First-principles data

With DFT-HSE06, we obtain for a Ge dangling bond back-bonded to three Ge atoms near the GeO2/Ge(001) interface (model 2) (z = 2.3 Å into Ge, with z = 0 at interface 1) (remark: one site in one model; one charge is only metastable; this method failed its lab check on Si and SiC) an optical (vertical) transition level ε_opt(+1→0) above the valence band edge of Ge of 0.11 eV, an E_relax after vertical transition (+1 → 0) of 0.34 eV and a ΔQ between the relaxed geometries of charge states +1 and 0 of 5.1 amu^½ Å.